Compound	Symmetry	Case	Theory	Result	measured
Co2Pt	Pnma	neutral Pt vacancy, 24-atom cell	r2SCAN+rVV10	DOS near EF (about ±0.4 eV) 0.815 states/eV per atom; spin polarization ratio near the Fermi energy -68.99 %; total spin moment per cell 34.1 μ_B; largest atomic spin magnetic moment 2.162 μ_B	-
Zr2Si	P-62m	(10-10) surface, 19.0 Å film	rMS-RPBEl	computed Eg 0.0 eV	bulk Zr2Si (tetragonal, I4/mcm): band gap = 0 eV (metallic, no gap)